Within PBEsol, Al2B6N5P3 (P3m1) (-1.5% biaxial strain in the (0001) plane) is found to have a lowest optical phonon at the zone centre (negative if imaginary) of 82.73 cm⁻¹.